Calculated properties

Crystal; Space group; Case; Method; Remark; Result
4M-YSeF; -; selenium-site vacancy (V_Se), 2e Wyckoff site, (x, y, z) = (0.16, 0.25, 0.99); r²SCAN with HSE06 band edges; further charges may be stable; "zero phonon line (hole capture at charge +1) 2.21 eV; relaxation energy (hole capture at charge +1) 0.78 eV; mean phonon energy (hole capture at charge +1) 25 meV; lower bound on the Huang Rhys factor (hole capture at charge +1) 30.9; classical barrier to nonradiative capture (hole capture at charge +1) 0.67 eV; emission peak if radiative (hole capture at charge +1) 1.44 eV"
Ba₂MnPd₃Sb₄; P4̄m2, #115; (112)-oriented surface, PdSb termination above Ba₂MnPdSb₂; r²SCAN+rVV10; -; moment within spheres of topmost atoms (Mn) 4.05 μB
ScFe₆Ge₄; R3̄m, #166; (0001)-oriented surface, Ge termination above 3 Fe; r2SCAN meta-GGA; -; work function 4.9 eV
Y₂MoTe₃O₁₂; Pnma, #62; neutral oxygen-site vacancy (V_O), 8d (0.16, 0.51, 0.04), O-rich chemical potentials; r²SCAN+rVV10; -; formation energy 3.1 eV